Crystal	Symmetry	Theory	Result
Sr2SBr2	P-3m1	optB86b-vdW	theoretical density 3.78 g/cm^3; energy above the lowest-energy combination of other phases 45 meV/atom
Ge2 O7 Rb2 Si2	P-3m1	HSE	computed smallest direct band-gap energy Eg,dir 4.86 eV
Li2Mg2HgCd5	P21/m	r²SCAN	hyperbolic window width ΔE 0.00 eV; C* 1; lightness L* 92; a* (CIE 1976 L*a*b*) -1; colour coordinate b* 0.00; lowest of the three principal plasma energies 5.98 eV
As4 Rb5	C2/m	r²SCAN	net magnetic moment μ 0.0 μB/atom
PdBr4	P2/c	rev-vdW-DF2	net magnetic moment μ 0.0 μB/atom
As2 Li1 Na1 Se4	Pc	HSE	computed bandgap energy 1.5 eV
Ca2AlAsO6	P21/c	r²SCAN	εs 16
I6 K2 Mg1 Sn1	R3	r2SCAN+rVV10	average volume per atom 41 A^3/atom
NaPd2H2	I4/mmm	r²SCAN	theoretical density 7.22 g/cm^3; cohesive energy 2.95 eV per atom; DOS at EF 0.173 per eV per atom
K2O	P-3m1	HSE	computed smallest direct band-gap energy Eg,dir 2.52 eV
N2 Na2 Si1	Ibam	r²SCAN	average volume per atom 12 A^3/atom
NaSbF6	R-3	r2SCAN+rVV10	theoretical density 3.83 g/cm^3; energy above the lowest-energy combination of other phases -185 meV/atom; cohesive energy 3.91 eV per atom